Computed values

Compound, Space group, System, Theory, Remark, Result
amorphous SiO2 with a surface OH density of 4.1 nm⁻², -, "loss peak (mostly the O-H stretch of OH bonded to Si) in the infrared difference spectrum (after less before, reacting groups only, field normal to the surface, 20 cm-1 line width) of the step O-H* + SiMe3(NEt2) → O-SiMe2(NEt2)* + CH4, cell area 1.5 nm²", r²SCAN+rVV10, "such values missed their lab check in r2SCAN+rVV10; one small patch, and a learned potential made the glass; the product may have lower forms", vibrational frequency in the harmonic approximation 3861 cm⁻¹
monoclinic ZrO2, -, "C_O–Ga_Zr pair, ground-state configuration in each charge state", DD-r²SCAN, the supercell may bias an open shell's anisotropy; not checked against measurements, "minimum eigenvalue of the elastic dipole tensor P(q = +2), electron chemical potential at the VBM (positive for a defect that expands the host) -3.8 eV; middle eigenvalue of the elastic dipole tensor, charge state +2, EF at the valence band maximum (positive for lattice expansion) 3.7 eV; largest principal value of the elastic dipole tensor in charge state +2 with the Fermi level at the VBM (positive for lattice expansion) 8.3 eV"
"AlN (wurtzite), B content 8.33% and Gd content 8.33% of cation sites", -, "zero external stress, single Al40B4Gd4N48 SQS cell, concerted ferroelectric switching via layered hexagonal geometry", r²SCAN, the same calculation in r2SCAN+rVV10 missed its lab check; real films switch at far lower fields, "homogeneous-switching coercive field from the path's steepest slope, forward 31.7 MV/cm; homogeneous-switching coercive field from the path's steepest slope, backward 34.4 MV/cm"
3C-GaP, -, "Ti_Ga defect, charge 0, spin 1/2, about D2 symmetry, nucleus: Ga with 4 P at 2.36 to 2.37 Å, 3.88 Å from the atom with the most spin, mean of 4 alike", HSE06, -, spin density integrated over the atom's Voronoi cell -0.001 electrons; p-orbital spin population in the atom's PAW sphere -0.001 electrons; d-projected spin magnetization within the atom's PAW sphere -0.001 electrons
"GaN (wurtzite), Ca content 12.5% and Ge content 12.5% of cation sites", -, "zero external stress, single Ga36Ca6Ge6N48 SQS cell, concerted ferroelectric switching via layered hexagonal geometry", LDA, the same calculation in r2SCAN+rVV10 missed its lab check; real films switch at far lower fields, "homogeneous-switching coercive field from the path's steepest slope, forward 38.2 MV/cm; homogeneous-switching coercive field from the path's steepest slope, backward 38.4 MV/cm"
breakdown of HCOOH* into HCO* and OH* on an Ir(111) surface carrying a preadsorbed Cl layer of 7.8 atoms per nm², -, surface cell area 1.03 nm², RPBE//rev-vdW-DF2, "the layer rearranges into a higher form than its reference, and a lower one may exist; the search may have missed a lower arrangement of the layer", barrier height from the adsorbed reactant to the transition state 2.16 eV; reverse activation energy relative to the separately adsorbed products 0.65 eV; transition-state energy referenced to the vapour-phase reactant 2.22 eV
Mo3Al, Pm-3n, "Cr3Si structure, under uniaxial tensile stress along [100]", PBEsol, not checked against measurements; in r2SCAN an instability sets in before the peak, engineering strain corresponding to the ideal tensile strength 27.5 %
W, Pm-3n, "A15 phase, pure shear stress on the (011) plane in the [100] direction", r²SCAN, -, Cauchy shear stress τ under 21% shear deformation 20.1 GPa; Cauchy shear stress τ under 24.5% shear deformation 21.5 GPa; Cauchy shear stress τ under 25.8% shear deformation 21.6 GPa; Cauchy shear stress τ under 28% shear deformation 21.3 GPa; Cauchy shear stress τ under 31.5% shear deformation 20.6 GPa